Within r2SCAN+SOC, p-type conduction in BiSrLi in Pnma (remark: The undoped crystal's own electrons and holes change the coefficient by 10 μV/K or more up to 10¹⁸ per cm³ at 600 K and up to 10¹⁹ at 900 K, and the second set's often at heavier doping and lower temperature too. Those values hang on the gap, and on giving electrons and holes the same relaxation time. r2SCAN usually makes a gap too narrow. HSE06 gives these bands a gap of 0.50 eV) is found to have a maximum S²σ/τ at 300 K of 2.9 ×10¹⁰ W/(m K² s), a maximum S²σ/τ at 600 K of 8.7 ×10¹⁰ W/(m K² s) and a maximum S²σ/τ at 900 K of 16 ×10¹⁰ W/(m K² s).

The Zr 3d5/2 core level of AlB2-type ZrB2 was studied in hybrid DFT (HSE06), where its XPS binding energy referenced to EF equals 178.23 eV.